Within r2SCAN + SOC, SnO₂Se₂Cl₈ [C2/c, #15] is found to have a spin-splitting energy ΔE (VB) of 0.00 meV, a linear-in-k valence-band spin-splitting parameter of 0.00 eV Å, a spin splitting ΔCB of 0.00 meV and a spin-splitting strength α in the conduction band of 0.00 eV Å.
CoS₂C₂N₂ [C2/m, #12] was studied in r2SCAN+rVV10, where its mh at 3° to [100] equals 2.0 m_e, its hole mass along the b-axis equals 2.3 m_e and its hole effective mass at 3° from the normal to the ab plane equals 28 m_e.